TaWS2Se2 [Cm], sheet, 1 layer by r2SCAN meta-GGA => work function 5.72 eV
molybdenum(IV) selenide (MoSe2), P dopant on a Se site in a sheet, P doping level: 12.5% by DFT-LDA (remark: doubtful) => work function 5.60 eV
TaMoSe4, As substituting for Se (next to 1 Mo and 2 Ta) in a sheet, 1 in 24 by optB88-vdW => work function 5.67 eV
CoPd [R-3m], (11-20) surface plane, thickness t = 4.0 Å by DFT-LDA => work function 4.69 eV